With rev-vdW-DF2, we obtain for the reaction MoCp2Cl2* → MoCpCl2* + (Cp)* on Mo(110) (remark: this method puts whole depositions too far uphill) a ΔE_rxn (species adsorbed separately) of -2.91 eV.
Calculations on CH₂NH₂* → CH₂NH* + H* on the Al-terminated RuAl(100) surface with r²SCAN+rVV10//rev-vdW-DF2 (remark: not checked against measurements) yield a ΔE_rxn (species adsorbed separately) of 0.58 eV.
Calculations on the reaction C2H2* → CHC* + H* on Ru(0001) with r²SCAN+rVV10//rev-vdW-DF2 (remark: not checked against measurements) yield a ΔE_rxn (species adsorbed separately) of -0.15 eV.
With HSE06-D3(BJ)//r²SCAN+rVV10, we obtain for the etch step (*NH)2(*O)Si(OH) + HF(g) → (*NH)2(*O)SiF + H2O(g) (HF replacing OH, with a neighbouring group of the surface as the proton's relay) on amorphous Si₂N₂O terminated with 1.7 NH₂, 3.4 OH and 3.4 NH groups per nm² (Si site, starting coordination 2 O (1.62, 1.66 Å) + 2 N (1.70, 1.73 Å), rupture of the 1.62 Å bond, lateral cell area 1.18 nm²) (remark: not checked against measurements; its edge-sharing tetrahedra may be unusually reactive; one patch of a glass that a learned potential made; one site of one small amorphous model; the surface is metastable, as it has a lower form) an E_rxn (non-interacting products minus non-interacting reactants) of -0.24 eV.
With optB88-vdW//rev-vdW-DF2, we obtain for decomposition of adsorbed CF₃C(O)CCO to adsorbed CC(CF₃)O and adsorbed CO on the Ir(211) surface (remark: not checked against measurements) a ΔE_rxn (species adsorbed separately) of -1.20 eV.
With r²SCAN+rVV10//rev-vdW-DF2, we obtain for AlH(CH₃)₂F* + TaF₄* -> Ta(CH₃)F₄* + AlH(CH₃)F* on Al-terminated Al₃Ta (110) (remark: this method puts whole depositions too far uphill) a ΔE_rxn (species adsorbed separately) of -0.25 eV.
With rev-vdW-DF2//r²SCAN+rVV10, we obtain for the reaction O-H* + Ru(tmm)(CO)3 → O-Ru(CO)3(tmm·H)* (Ru(tmm)(CO)3 = tricarbonyl(trimethylenemethane)ruthenium) at a full inhibitor layer of butanethiol (bound by BuSH + OH* → C4H9S* + H2O; 3.3 per nm²) on a-HfO₂ (6.7 OH/nm²) (cell footprint 1.19 nm²) (remark: not checked against measurements; one patch of a glass that a learned potential made) an energy change of reaction from isolated reactants to adsorbed products of 1.01 eV.
With rev-vdW-DF2, we obtain for the reaction PO* → O* + P* on Si-terminated CoSi2(111) (remark: not checked against measurements) a ΔE_rxn (species adsorbed separately) of 0.48 eV.
With r²SCAN+rVV10//rev-vdW-DF2, we obtain for the dissociation of adsorbed Si(CH₃)₃(N(CH₃)₂) into adsorbed Si(CH₃)₃ and adsorbed N(CH₃)₂ on W(110) (remark: not checked against measurements) a ΔE_rxn (species adsorbed separately) of -1.30 eV.
With optB88-vdW//rev-vdW-DF2, we obtain for CH₂NH₂* → CHNH₂* + H* on the Si-terminated TaSi₂(101̄2) surface (remark: not checked against measurements; the surface itself rearranges) a ΔE_rxn (species adsorbed separately) of 0.38 eV.
Calculations on the reaction [C5H7O2]* + WCl5 → Cl* + [C5H7O2]WCl4 at a full inhibitor layer of acetylacetone (enol) (bound by Hacac + OH* → C5H7O2* + H2O; 3.6 per nm²) on a-Al₂O₃ (7.2 OH/nm²) (cell footprint 1.11 nm²) with HSE06-D3(BJ)//r²SCAN+rVV10 (remark: not checked against measurements; one patch of a glass that a learned potential made; the slab has a lower form) yield a reaction energy to the fully separated products, referenced to the separated reactants of -0.37 eV.
Calculations on CH₃Cl(a) → CH₃(a) + Cl(a) on the Si-terminated (111) face of TiSi₂, Strukturbericht C54 with r²SCAN+rVV10//rev-vdW-DF2 (remark: not checked against measurements) yield a ΔE_rxn (species adsorbed separately) of -1.39 eV.
Calculations on the reaction IrCp(CO)2* → Ir(cyclo[CCHCHCHCH])(CO)2* + H* on Al/Ir-terminated IrAl(110) with RPBE//rev-vdW-DF2 (remark: this method puts whole depositions too far uphill) yield a ΔE_rxn (species adsorbed separately) of -0.03 eV.
With optB88-vdW//rev-vdW-DF2, we obtain for the reaction Al(dmap)I* → Al(dmap)* + I* on Al/Ni-terminated NiAl(110) (dmap: 1-dimethylamino-2-propoxide) (remark: this method puts whole depositions too far uphill) a ΔE_rxn (species adsorbed separately) of 0.43 eV.
With r²SCAN+rVV10, we obtain for the reaction Si-CH3 + NH3 → Si-NH2 + CH4 of one molecule with one Si-CH3 bond in hydrogenated amorphous silicon carbide (SiC:H) with 42% H (modelled as Si40C44H60) (at one 1.87 Å bond picked for a low transition state, with the attacked Si bonded to 1 H and 3 C, and the leaving C to 3 H and 1 Si at angles of 107°, 112° and 114° to the bond) (remark: this method missed its lab check on reaction energies; the glass is a bond-switching model) a reaction energy (relative to the gas-phase molecule and pristine glass, by-product in the gas phase, negative if exothermic) of -0.63 eV.
Calculations on SiHCl(ads) → SiCl(ads) + H(ads) on the Rh(111) surface with optB88-vdW//rev-vdW-DF2 (remark: not checked against measurements) yield a ΔE_rxn (species adsorbed separately) of -0.64 eV.